First-principles data

compound & space group & system & theory & result \\
\hline
Au2CdGeTe4 & Amm2 & - & DFT (r2SCAN) & density of states within about 0.4 eV of the Fermi level 0.390 states/eV per atom; energy relative to the I-42m order 44.66 meV/atom \\
Zr2Nb2Ta4SiGe3 & I4mm & +1.6% uniaxial strain along [001], other dimensions held & DFT (PBEsol) & density of states within about 0.4 eV of the Fermi level 0.455 states/eV per atom; energy relative to the unstrained cell 4.771 meV/atom; uniaxial stress, positive in tension 5.529 GPa \\
Ti12CO3N2 & Cmm2 & at 5 GPa & HSE03 & density of states within about 0.4 eV of the Fermi level 0.412 states/eV per atom \\
Co2Ru4Ni6Cu3 & C2/m & - & DFT (PBEsol) & density of states within about 0.4 eV of the Fermi level 1.202 states/eV per atom; spin polarisation near the Fermi level -12.74 %; largest spin moment on one atom 0.962 μB \\
NbTe2 & P63/mmc & ε_biax = +1% in the (0001) plane & vdW-DF3-opt2 & density of states within about 0.4 eV of the Fermi level 0.678 states/eV per atom \\
GeC2P4 & Pn-3m & - & DFT (r2SCAN) & density of states within about 0.4 eV of the Fermi level 0.902 states/eV per atom \\
Ta11NbCr4 & Pm-3m & uniaxial strain ∥ [111]: +2% & MS-B86bl & density of states within about 0.4 eV of the Fermi level 1.211 states/eV per atom \\
Ta15Ru & Pm-3m & at 10 GPa & LAK & density of states within about 0.4 eV of the Fermi level 1.051 states/eV per atom \\
Nb15Co & Cmmm & - & DFT (r2SCAN) & density of states within about 0.4 eV of the Fermi level 1.159 states/eV per atom \\
Hf2Zr2Pt3Au & Pmm2 & - & hybrid DFT (HSE06) & density of states within about 0.4 eV of the Fermi level 0.697 states/eV per atom \\
NbMoRu2Co2 & Cm & -1.5% biaxial strain in the (001) plane & DFT (LDA) & density of states within about 0.4 eV of the Fermi level 1.068 states/eV per atom \\
Ti8Ru3Ag & P4/mmm & - & DFT (r2SCAN) & density of states within about 0.4 eV of the Fermi level 0.851 states/eV per atom; shear modulus (Hill average) 78.71 GPa; Young's modulus (Hill average) 201.8 GPa; elastic constant C11 307.9 GPa; elastic constant C12 78.93 GPa; elastic constant C13 105.1 GPa \\